Computed values

Fr$_{2}$AgBiI$_{6}$ [Fm$\bar{3}$m], $\mathrm{Sn_{Bi}}$, 1 in 4 by r2SCAN meta-GGA (remark: doubtful) → substitution energy E$_{sub}$ 0.21 eV
PtAg$_{3}$ [P$\bar{6}$m2], $\mathrm{Ni_{Pt}}$, 1 in 9 by DFT (PBEsol) → substitution energy E$_{sub}$ 0.67 eV
X2-Y$_{2}$SiO$_{5}$ [C2/c], $\mathrm{Pb_{Y}}$ (6-fold site), 1 in 8 by r2SCAN meta-GGA → substitution energy E$_{sub}$ 8.11 eV
Ti$_{2}$FePtSb$_{2}$ [Fdd2], $\mathrm{Si_{Sb}}$, 1 in 8 by r2SCAN meta-GGA → substitution energy E$_{sub}$ 0.09 eV
HfZr$_{3}$Sb$_{2}$As$_{2}$ [P3m1], $\mathrm{Ge_{As}}$ (next to 6 Zr), 1 in 8 by r2SCAN+SOC → substitution energy E$_{sub}$ 0.93 eV
MoPd$_{7}$ [Fmmm], $\mathrm{Cu_{Pd}}$ (next to 2 Mo and 10 Pd), 1 in 28 by vdW-DF2 (remark: doubtful: it includes the strain energy of another functional's geometry) → substitution energy E$_{sub}$ 0.14 eV
Ge$_{4}$Si [Cm], $\mathrm{Sn_{Si}}$ (site 2 of 2), 1 in 6 by r2SCAN meta-GGA → substitution energy E$_{sub}$ 0.26 eV
SrNb$_{5}$O$_{8}$ [P4/m], $\mathrm{Ta_{Nb}}$ (4-fold site), 1 in 10 by DFT (PBEsol) → substitution energy E$_{sub}$ -0.05 eV
MgTiF$_{6}$ [Fm$\bar{3}$m], $\mathrm{Cu_{Mg}}$, 1 in 8 by r2SCAN meta-GGA → substitution energy E$_{sub}$ 6.73 eV
geikielite (MgTiO$_{3}$), $\mathrm{Te_{Ti}}$, 1 in 8 by r2SCAN meta-GGA → substitution energy E$_{sub}$ 8.53 eV
MgLa$_{4}$Zn [P4/mmm], $\mathrm{Ca_{Mg}}$, 1 in 4 by PET-OMat-S (machine-learned potential) → substitution energy E$_{sub}$ 0.47 eV
InAl4BAs6 [P3m1], Ge substituting for As (site 4 of 6), 1 in 24 by HSE06 hybrid DFT (remark: doubtful: it includes the strain energy of another functional's geometry) → substitution energy E$_{sub}$ 1.70 eV
Ca$_{3}$SiO [Imma], $\mathrm{Bi_{Si}}$, 1 in 8 by r2SCAN meta-GGA (remark: doubtful) → substitution energy E$_{sub}$ -0.79 eV
NaPt3O4 [Pm-3n], N substituting for O, 1 in 16 by HSE06 hybrid DFT (remark: doubtful: it includes the strain energy of another functional's geometry) → substitution energy E$_{sub}$ 2.97 eV
Sb$_{2}$S$_{2}$Se [C2/m], $\mathrm{Cl_{S}}$ (3-fold site), 1 in 12 by r2SCAN+rVV10 (remark: doubtful: it includes the strain energy of another functional's geometry) → substitution energy E$_{sub}$ 0.11 eV
Ca$_{4}$Zr$_{3}$TaN$_{8}$ [R$\bar{3}$m], $\mathrm{As_{N}}$ (next to 3 Ca and 3 Zr), 1 in 16 by r2SCAN+D3(BJ) → substitution energy E$_{sub}$ 4.08 eV
hexagonal WC [P-6m2], Sc substituting for W, 1 in 18 by r2SCAN+rVV10 (remark: doubtful: it includes the strain energy of another functional's geometry) → substitution energy E$_{sub}$ 1.78 eV
TaNbRu6 [I4/mmm], Pb substituting for Ta, 1 in 4 by DFT (PBEsol) (remark: doubtful: it relaxed to a cell whose proportions differ from the given one's by over 8%) → substitution energy E$_{sub}$ 2.94 eV
Cd$_{6}$S$_{5}$Se [P2/m], $\mathrm{Br_{S}}$ (site 3 of 3), 1 in 10 by r2SCAN+D3(BJ) → substitution energy E$_{sub}$ -0.07 eV
Y$_{5}$Si$_{3}$ [Fmmm], $\mathrm{Al_{Si}}$ (10-fold site), 1 in 12 by OFR2 (remark: doubtful: it includes the strain energy of another functional's geometry) → substitution energy E$_{sub}$ 0.69 eV
In [I4/mmm], $\mathrm{Hg_{In}}$, 1 in 32 by r2SCAN+SOC (remark: doubtful: it includes the strain energy of another functional's geometry) → substitution energy E$_{sub}$ 0.00 eV
Cu$_{5}$Si$_{2}$S$_{7}$ [P1], $\mathrm{As_{Si}}$, 1 in 4 by PET-OMAD-S (machine-learned potential) → substitution energy E$_{sub}$ 1.91 eV
B1 InAs, $\mathrm{Ru_{In}}$, 1 in 16 by PET-OMAD-S (machine-learned potential) → substitution energy E$_{sub}$ 0.34 eV
plumboselite (Pb$_{3}$SeO$_{5}$), $\mathrm{Te_{Se}}$, 1 in 4 by r2SCAN+rVV10 → substitution energy E$_{sub}$ -0.31 eV
Rb2Cu2TiS4 [P42/mcm], Zr substituting for Ti, 1 in 4 by HSE06 hybrid DFT → substitution energy E$_{sub}$ -0.03 eV
CuMoO$_{4}$-III, $\mathrm{Sb_{Cu}}$, 1 in 4 by r2SCAN meta-GGA (remark: not the ground state; doubtful) → substitution energy E$_{sub}$ -0.94 eV
ZrSiS [P4/nmm], $\mathrm{Sb_{Si}}$, 1 in 8 by DFT-LDA (remark: doubtful: it includes the strain energy of another functional's geometry) → substitution energy E$_{sub}$ 1.46 eV
SnSiO4 [Cmmm], Ge substituting for Si, 1 in 4 by PBEsol+D3 (remark: doubtful: it includes the strain energy of another functional's geometry) → substitution energy E$_{sub}$ 2.97 eV
Ba$_{2}$ZrTiO$_{6}$ [Fm$\bar{3}$m], $\mathrm{Sc_{Zr}}$, 1 in 4 by DFT (PBEsol) → substitution energy E$_{sub}$ 2.18 eV
ScPS$_{4}$, $\mathrm{Sn_{Sc}}$ in a sheet, 1 in 6 by PET-OMat-S (machine-learned potential) → substitution energy E$_{sub}$ 4.17 eV
β-SnB$_{4}$O$_{7}$, $\mathrm{Ga_{B}}$ (site 1 of 2), 1 in 16 by HSE06 hybrid DFT (remark: doubtful: it includes the strain energy of another functional's geometry) → substitution energy E$_{sub}$ 2.60 eV
InClBr2 [P1], I substituting for Cl (site 2 of 2), 1 in 8 by HSE06+D3(BJ) (remark: doubtful: it includes the strain energy of another functional's geometry) → substitution energy E$_{sub}$ 0.59 eV